Calculated properties

* a free-standing (001) film of 6 cation layers cut from polar orthorhombic (Pca21) ZrO2, polar axis c, 1×2 cell, with 2 × (OH⁻ added on the positive face and H⁺ added on the negative face), doped with 1 La for Zr and 1 interstitial H per 53 Å² cell, dopants in the outermost cation layer at the polarization's positive face: r2SCAN+rVV10 (remark: not checked against measurements; sensitive to the arrangement of H) vacuum-level step change ΔΔE_vac (doped minus undoped, positive minus negative side of the polarisation) -0.29 eV
* unsupported (001) nanosheet comprising 6 cationic layers of orthorhombic Pca21-ZrO2, polar axis c, 1×2 cell, with 2 × (OH⁻ added on the positive face and H⁺ added on the negative face), doped with 1 Y for Zr and 1 interstitial H per 53 Å² cell, dopants in the outermost cation layer at the polarization's positive face: r2SCAN+rVV10 (remark: not checked against measurements; includes a lasting rearrangement of the host; sensitive to the arrangement of H) vacuum-level step change ΔΔE_vac (doped minus undoped, positive minus negative side of the polarisation) -0.49 eV
* vacuum-separated HfO2 (-111) slab containing 6 cation layers and constructed from the monoclinic structure (space group P21/c), with 2 H2O taken up on each face, doped with 2 La for Hf and 1 O vacancy per 44 Å² cell, dopants in the outermost cation layer: LDA on r2SCAN+rVV10 geometries (remark: not checked against measurements; includes a lasting rearrangement of the host; sensitive to the arrangement of H) ΔE_vac(doped) − ΔE_vac(undoped) with ΔE_vac taken as dopant-side face minus far face -0.25 eV
* unsupported (111) nanosheet comprising 6 cationic layers of orthorhombic Pca21-HfO2, polar axis c, 1×2 cell, with 2 × (OH⁻ added on the positive face and H⁺ added on the negative face), doped with 2 Al for Hf and 1 O vacancy per 90 Å² cell, dopants in the outermost cation layer at the polarization's negative face: LDA on r2SCAN+rVV10 geometries (remark: not checked against measurements; includes a lasting rearrangement of the host; sensitive to the arrangement of H) vacuum-level step change ΔΔE_vac (doped minus undoped, positive minus negative side of the polarisation) -0.10 eV